DFT results

yttrium iron carbide (Y2FeC4) (No. 72) by PBE => a 7.463 Å, lattice parameter b 9.664 Å, lattice parameter c 5.032 Å
ZnCd2S2Se (No. 8) by LDA => a 13.38 Å, lattice parameter b 3.996 Å, lattice parameter c 5.723 Å, calculated density 5.192 g/cm³, nearest-neighbor distance averaged over all atoms 2.389 Å, cell angle beta (conventional cell) 115.0 degrees